Computed values

1. deposition of solid Rh from gaseous RhF6 and CH3CH(CH3)OH by RhF6 + 3 CH3CH(CH3)OH → Rh + 3 CH3C(CH3)O + 6 HF, with all other species gaseous: RPBE//rev-vdW-DF2 (remark: this method missed its lab check, putting depositions too far uphill) electronic energy change of the reaction, ΔE -5.59 eV, ΔG at 200 °C with each gas at 1 bar -9.61 eV, ΔG at 300 °C with each gas at 1 bar -10.38 eV, ΔG at 400 °C with each gas at 1 bar -11.14 eV
2. the reaction 3/2 Zn(C2H5)2(g) + 1/2 [IrCl3]2(g) → Ir(s) + 3/2 ZnCl2(g) + 3/2 C2H4(g) + 3/2 C2H6(g): rev-vdW-DF2 (remark: this method missed its lab check, putting depositions too far uphill) electronic energy change of the reaction, ΔE -4.11 eV, ΔG at 200 °C with each gas at 1 bar -5.69 eV, ΔG at 300 °C with each gas at 1 bar -5.99 eV, ΔG at 400 °C with each gas at 1 bar -6.30 eV
3. reaction 5/2 [Al(CH3)2Cl]2(g) + 1/2 [RhCl3]2(g) + 3 H2(g) → RhAl(s) + 4 Al(CH3)Cl2(g) + 6 CH4(g): optB88-vdW//rev-vdW-DF2 (remark: this method missed its lab check, putting depositions too far uphill) electronic energy change of the reaction, ΔE -7.09 eV, ΔG at 200 °C with each gas at 1 bar -9.30 eV, ΔG at 300 °C with each gas at 1 bar -9.81 eV, ΔG at 400 °C with each gas at 1 bar -10.30 eV
4. reaction Rh(s) + Zn(C2H5)2(g) → RhZn(s) + 3/2 C(s) + 5/2 CH4(g): optB88-vdW//rev-vdW-DF2 (remark: this method missed its lab check, putting depositions too far uphill) electronic energy change of the reaction, ΔE -3.02 eV, ΔG at 200 °C with each gas at 1 bar -3.77 eV, ΔG at 300 °C with each gas at 1 bar -3.90 eV, ΔG at 400 °C with each gas at 1 bar -4.03 eV
5. reaction Ir(acac)3(g) + AlI3(g) + 21/2 H2(g) → IrAl(s) + 15/2 C2H4(g) + 3/2 I2(g) + 6 H2O(g), acac: acetylacetonate: RPBE//rev-vdW-DF2 (remark: this method missed its lab check, putting depositions too far uphill) electronic energy change of the reaction, ΔE -1.07 eV, ΔG at 200 °C with each gas at 1 bar -3.13 eV, ΔG at 300 °C with each gas at 1 bar -3.80 eV, ΔG at 400 °C with each gas at 1 bar -4.43 eV
6. formation of solid molybdenum from MoCl5(g) and 5/6 B2H6(g) with release of 5/3 BCl3(g) and 5/2 H2(g): rev-vdW-DF2 (remark: this method missed its lab check, putting depositions too far uphill) electronic energy change of the reaction, ΔE -1.65 eV, ΔG at 200 °C with each gas at 1 bar -3.19 eV, ΔG at 300 °C with each gas at 1 bar -3.44 eV, ΔG at 400 °C with each gas at 1 bar -3.70 eV
7. reaction Si3H8(g) → 3 Si(s) + 4 H2(g): optB88-vdW//rev-vdW-DF2 (remark: not checked against measurements) electronic energy change of the reaction, ΔE -0.78 eV, ΔG at 200 °C with each gas at 1 bar -2.20 eV, ΔG at 300 °C with each gas at 1 bar -2.47 eV, ΔG at 400 °C with each gas at 1 bar -2.74 eV
8. reaction Co(CH2CHCH2)(CO)3(g) + 2 SiH3N(CH3)2(g) → CoSi2(s) + CH3CHCH2(g) + 2 HN(CH3)2(g) + 3 CO(g) + 3/2 H2(g): optB88-vdW//rev-vdW-DF2 (remark: this method missed its lab check, putting depositions too far uphill) electronic energy change of the reaction, ΔE 1.10 eV, ΔG at 200 °C with each gas at 1 bar -1.74 eV, ΔG at 300 °C with each gas at 1 bar -2.32 eV, ΔG at 400 °C with each gas at 1 bar -2.89 eV
9. reaction Ni(dmap)2(g) + 3 SiH2I2(g) → NiSi2(s) + CH3N(CH3)CH2C(CH3)O(g) + CH3CHCH2(g) + CH3NCH2(g) + SiI2(g) + H2(g) + H2O(g) + 4 HI(g), dmap: 1-dimethylamino-2-propoxide: r2SCAN+rVV10//rev-vdW-DF2 (remark: this method missed its lab check, putting depositions too far uphill) electronic energy change of the reaction, ΔE 4.91 eV, ΔG at 200 °C with each gas at 1 bar -0.20 eV, ΔG at 300 °C with each gas at 1 bar -1.15 eV, ΔG at 400 °C with each gas at 1 bar -2.10 eV
10. reaction Ti(CH3)Cl3(g) + 7/6 Si3H8(g) → TiSi2(s) + 3/2 SiCl2(g) + 25/6 H2(g) + CH4(g): optB88-vdW//rev-vdW-DF2 (remark: this method missed its lab check, putting depositions too far uphill) electronic energy change of the reaction, ΔE 0.88 eV, ΔG at 200 °C with each gas at 1 bar -1.50 eV, ΔG at 300 °C with each gas at 1 bar -1.96 eV, ΔG at 400 °C with each gas at 1 bar -2.42 eV
11. reaction Ru(acac)3(g) + 9 HCOOH(g) → Ru(s) + 24 CO(g) + 39/2 H2(g), acac: acetylacetonate: rev-vdW-DF2 (remark: this method missed its lab check, putting depositions too far uphill) electronic energy change of the reaction, ΔE 31.27 eV, ΔG at 200 °C with each gas at 1 bar 3.59 eV, ΔG at 300 °C with each gas at 1 bar -1.07 eV, ΔG at 400 °C with each gas at 1 bar -5.76 eV
12. reaction Co(iPr-dad)2(g) + SiH3N(CH3)2(g) → CoSi(s) + 2 CH3CH(CH3)NCCHNC(CH3)CH3(g) + CH3NCH2(g) + 4 H2(g), iPr-dad: 1,4-diisopropyl-1,4-diazabutadiene: rev-vdW-DF2 (remark: this method missed its lab check, putting depositions too far uphill) electronic energy change of the reaction, ΔE 3.76 eV, ΔG at 200 °C with each gas at 1 bar -0.57 eV, ΔG at 300 °C with each gas at 1 bar -1.31 eV, ΔG at 400 °C with each gas at 1 bar -2.06 eV
13. reaction 3 [Al(N(CH3)2)3]2(g) + Ru(CO)5(g) → RuAl6(s) + 9 HN(CH3)2(g) + 9 CH3NCH2(g) + 5 CO(g): r2SCAN+rVV10//rev-vdW-DF2 (remark: this method missed its lab check, putting depositions too far uphill) electronic energy change of the reaction, ΔE 23.69 eV, ΔG at 200 °C with each gas at 1 bar 7.42 eV, ΔG at 300 °C with each gas at 1 bar 4.31 eV, ΔG at 400 °C with each gas at 1 bar 1.23 eV
14. the reaction 3 Ni(acac)2(g) + AlCl3(g) + 9/2 H2(g) → Ni3Al(s) + 6 CH3CCC(CH3)O(g) + 3 HCl(g) + 6 H2O(g), acac: acetylacetonate: rev-vdW-DF2 (remark: this method missed its lab check, putting depositions too far uphill) electronic energy change of the reaction, ΔE 12.59 eV, ΔG at 200 °C with each gas at 1 bar 5.72 eV, ΔG at 300 °C with each gas at 1 bar 4.30 eV, ΔG at 400 °C with each gas at 1 bar 2.90 eV
15. reaction NbCp(CO)4(g) + 4 SiH3Cl(g) → NbSi2(s) + 5/3 CH3CCH(g) + 2 SiCl2(g) + 4 CO(g) + 31/6 H2(g): rev-vdW-DF2 (remark: this method missed its lab check, putting depositions too far uphill) electronic energy change of the reaction, ΔE 6.73 eV, ΔG at 200 °C with each gas at 1 bar 1.15 eV, ΔG at 300 °C with each gas at 1 bar 0.09 eV, ΔG at 400 °C with each gas at 1 bar -0.97 eV
16. the reaction 20/3 Al3Sc(s) + Sc(acac)3(g) → 5 Al4C3(s) + 2 Sc2O3(s) + 11/3 ScH2(s) + 41/6 H2(g), acac: acetylacetonate: rev-vdW-DF2 (remark: this method missed its lab check, putting depositions too far uphill) electronic energy change of the reaction, ΔE -19.54 eV, ΔG at 200 °C with each gas at 1 bar -23.54 eV, ΔG at 300 °C with each gas at 1 bar -23.83 eV, ΔG at 400 °C with each gas at 1 bar -24.15 eV
17. reaction Ti(N(CH3)2)2Cl2(g) + 5/4 Al(CH3)3(g) → TiAl(s) + 1/4 Al(CH3)Cl2(g) + 2 CH3NCH2(g) + 3/2 CH3Cl(g) + 2 CH4(g): rev-vdW-DF2 (remark: this method missed its lab check, putting depositions too far uphill) electronic energy change of the reaction, ΔE 3.72 eV, ΔG at 200 °C with each gas at 1 bar 1.66 eV, ΔG at 300 °C with each gas at 1 bar 1.26 eV, ΔG at 400 °C with each gas at 1 bar 0.87 eV
18. reaction 14 CuAl2(s) + Cu(P(CH3)3)(acac)(g) → 2/3 Al2O3(s) + 8/3 Al4C3(s) + 15 CuAl(s) + AlP(s) + 8 H2(g), acac: acetylacetonate: r2SCAN+rVV10//rev-vdW-DF2 (remark: this method missed its lab check, putting depositions too far uphill) electronic energy change of the reaction, ΔE -11.20 eV, ΔG at 200 °C with each gas at 1 bar -15.43 eV, ΔG at 300 °C with each gas at 1 bar -15.93 eV, ΔG at 400 °C with each gas at 1 bar -16.45 eV
19. reaction Cu(P(CH3)3)(acac)(g) + 34 Al(CH3)2Cl(g) → CuAl2(s) + 15 AlH(CH3)2(g) + 17 Al(CH3)Cl2(g) + P(CH3)3(g) + CH2CCHCCH(g) + 3/2 C2H2(g) + 2 CO(g) + 16 CH3(g), acac: acetylacetonate: rev-vdW-DF2 (remark: this method missed its lab check, putting depositions too far uphill) electronic energy change of the reaction, ΔE 50.70 eV, ΔG at 200 °C with each gas at 1 bar 35.09 eV, ΔG at 300 °C with each gas at 1 bar 32.57 eV, ΔG at 400 °C with each gas at 1 bar 30.03 eV
20. the reaction 4 CoAl(s) + Co(iPr-amd)2(g) → 4 AlN(s) + 5 Co(s) + 15/2 C(s) + 17/2 CH4(g), iPr-amd: N,N'-diisopropylacetamidinate: RPBE//rev-vdW-DF2 (remark: this method missed its lab check, putting depositions too far uphill) electronic energy change of the reaction, ΔE -10.82 eV, ΔG at 200 °C with each gas at 1 bar -15.99 eV, ΔG at 300 °C with each gas at 1 bar -16.90 eV, ΔG at 400 °C with each gas at 1 bar -17.79 eV
21. the reaction Rh(MeCp)(chd)(g) → Rh(s) + 33/4 C(s) + 15/4 CH4(g), chd: 1,3-cyclohexadiene: r2SCAN+rVV10//rev-vdW-DF2 (remark: this method missed its lab check, putting depositions too far uphill) electronic energy change of the reaction, ΔE -5.11 eV, ΔG at 200 °C with each gas at 1 bar -6.86 eV, ΔG at 300 °C with each gas at 1 bar -7.19 eV, ΔG at 400 °C with each gas at 1 bar -7.49 eV
22. the reaction MoI4(g) + Si3H8(g) → MoSi2(s) + SiI4(g) + 4 H2(g): optB88-vdW//rev-vdW-DF2 (remark: this method missed its lab check, putting depositions too far uphill) electronic energy change of the reaction, ΔE -3.04 eV, ΔG at 200 °C with each gas at 1 bar -4.30 eV, ΔG at 300 °C with each gas at 1 bar -4.53 eV, ΔG at 400 °C with each gas at 1 bar -4.76 eV
23. overall reaction WF6(g) + (7/6) Si3H8(g) = WSi2(s) + (3/2) SiF4(g) + (14/3) H2(g): rev-vdW-DF2 (remark: this method missed its lab check, putting depositions too far uphill) electronic energy change of the reaction, ΔE -6.51 eV, ΔG at 200 °C with each gas at 1 bar -8.46 eV, ΔG at 300 °C with each gas at 1 bar -8.82 eV, ΔG at 400 °C with each gas at 1 bar -9.20 eV
24. reaction Pt(CH3)2(CO)2(g) + 1/3 Si3H8(g) → PtSi(s) + 2 CO(g) + 4/3 H2(g) + 2 CH3(g): rev-vdW-DF2 (remark: this method missed its lab check, putting depositions too far uphill) electronic energy change of the reaction, ΔE 2.58 eV, ΔG at 200 °C with each gas at 1 bar -0.22 eV, ΔG at 300 °C with each gas at 1 bar -0.73 eV, ΔG at 400 °C with each gas at 1 bar -1.23 eV
25. reaction 10 Al3Ti(s) + Ti(N(CH3)2)3Cp(g) → 3 AlN(s) + 11 TiC(s) + 27 Al(s) + 23/2 H2(g): rev-vdW-DF2 (remark: this method missed its lab check, putting depositions too far uphill) electronic energy change of the reaction, ΔE -9.71 eV, ΔG at 200 °C with each gas at 1 bar -18.32 eV, ΔG at 300 °C with each gas at 1 bar -19.54 eV, ΔG at 400 °C with each gas at 1 bar -20.78 eV
26. the reaction 3 [Al(N(CH3)2)3]2(g) + 4 Ti(CH3)Cl3(g) → TiAl2(s) + 4 Al(N(CH3)2)2(CH3)(g) + 3 TiCl4(g) + 10 CH3NCH2(g) + 5 H2(g): RPBE//rev-vdW-DF2 (remark: this method missed its lab check, putting depositions too far uphill) electronic energy change of the reaction, ΔE 12.70 eV, ΔG at 200 °C with each gas at 1 bar -0.83 eV, ΔG at 300 °C with each gas at 1 bar -3.24 eV, ΔG at 400 °C with each gas at 1 bar -5.67 eV
27. reaction Ni(CH2CHCH2)Cp(g) + 1/2 Si2H6(g) → NiSi(s) + 8/5 CpH(g) + 17/10 H2(g): r2SCAN+rVV10//rev-vdW-DF2 (remark: this method missed its lab check, putting depositions too far uphill) electronic energy change of the reaction, ΔE -1.30 eV, ΔG at 200 °C with each gas at 1 bar -2.37 eV, ΔG at 300 °C with each gas at 1 bar -2.57 eV, ΔG at 400 °C with each gas at 1 bar -2.77 eV
28. reaction 5 PtSi(s) + Pt(PF3)4(g) → 2 Pt2Si(s) + 2 PtP2(s) + 3 SiF4(g): r2SCAN+rVV10//rev-vdW-DF2 (remark: this method missed its lab check, putting depositions too far uphill) electronic energy change of the reaction, ΔE -10.92 eV, ΔG at 200 °C with each gas at 1 bar -11.92 eV, ΔG at 300 °C with each gas at 1 bar -12.11 eV, ΔG at 400 °C with each gas at 1 bar -12.29 eV
29. reaction 5/6 TaSi2(s) + Ta(CH3)3Cl2(g) → 7/6 SiC(s) + 11/6 TaC(s) + 1/2 SiCl4(g) + 9/2 H2(g): optB88-vdW//rev-vdW-DF2 (remark: this method missed its lab check, putting depositions too far uphill) electronic energy change of the reaction, ΔE -1.38 eV, ΔG at 200 °C with each gas at 1 bar -4.00 eV, ΔG at 300 °C with each gas at 1 bar -4.37 eV, ΔG at 400 °C with each gas at 1 bar -4.75 eV
30. reaction Al(CH3CH(CH2)CH3)3(g) + 1/2 [NiCl2]2(g) → Ni(s) + Al(CH3CH(CH2)CH3)Cl2(g) + 2 CH3C(CH2)CH3(g) + H2(g): r2SCAN+rVV10//rev-vdW-DF2 (remark: this method missed its lab check, putting depositions too far uphill) electronic energy change of the reaction, ΔE -1.24 eV, ΔG at 200 °C with each gas at 1 bar -3.19 eV, ΔG at 300 °C with each gas at 1 bar -3.54 eV, ΔG at 400 °C with each gas at 1 bar -3.89 eV
31. reaction 2 CoH(PF3)4(g) + 9 Al(N(CH3)2)3(g) → Co2Al9(s) + 8 PF3(g) + 27 CH3NCH2(g) + 29/2 H2(g): RPBE//rev-vdW-DF2 (remark: this method missed its lab check, putting depositions too far uphill) electronic energy change of the reaction, ΔE 30.95 eV, ΔG at 200 °C with each gas at 1 bar -2.20 eV, ΔG at 300 °C with each gas at 1 bar -8.00 eV, ΔG at 400 °C with each gas at 1 bar -13.81 eV
32. reaction 13/3 Al(CH3)3(g) + TiF4(g) → Al3Ti(s) + 4/3 AlF3(g) + 13/2 C2H6(g): optB88-vdW//rev-vdW-DF2 (remark: this method missed its lab check, putting depositions too far uphill) electronic energy change of the reaction, ΔE -4.31 eV, ΔG at 200 °C with each gas at 1 bar -3.79 eV, ΔG at 300 °C with each gas at 1 bar -3.78 eV, ΔG at 400 °C with each gas at 1 bar -3.75 eV